DFT results

Calculations on ordered Cd0.4Mg0.6S0.6Se0.4 (R3m) with PET-OMAD-S (machine-learned potential) yield a volume of 24.8 Å³/atom.